Simulation summary

B-doped anatase TiO2 with 1 B on the Ti sublattice and 1 H at interstitial sites per 16 f.u., most favorable arrangement found, P1 symmetry, no external stress | HSE06 on r²SCAN+rVV10 geometries (remark: not checked against measurements) | calculated band gap E_g 3.68 eV
H interstitial in amorphous In-Si-O (In:Si = 14:1), sample #2, 152 atoms | DD-PBE0 (remark: a learned potential made the glass; the activation energy is too high, to judge by measurements on In-Ga-Zn oxides) | minimax barrier for long-range diffusion starting at the lowest-energy site, charge state +1 1.28 eV